First-principles data

Calculations on Yb3ZrF10 in Cmcm with PBE0 yield a theoretical direct band gap of 3.01 eV, a density of 7.21 g/cm3 and an E_hull (compound itself excluded from the hull) of 39 meV per atom.
With DFT (r2SCAN), we obtain for Ba3Tc3As2O12 in P31m a theoretical direct band gap of 1.31 eV.
With r²SCAN+U+rVV10, we obtain for Cs3Co2(ClO4)Cl6 in Cmm2 a theoretical direct band gap of 3.36 eV.
Calculations on InNbI8 in Cmcm with hybrid DFT (HSE06) yield a theoretical direct band gap of 1.51 eV.
Calculations on Te2Cl in Cm with r²SCAN+rVV10 yield a theoretical direct band gap of 0.59 eV.
Calculations on ordered Ge0.5Si0.5H3Br in Pmc2_1 with r²SCAN+D4 yield a theoretical direct band gap of 4.90 eV.
With r²SCAN+U, we obtain for CoVO3 in Pnma a theoretical direct band gap of 1.76 eV.
With r²SCAN+rVV10, we obtain for Ra2MgMoO6 in P6_3mc a theoretical direct band gap of 2.77 eV.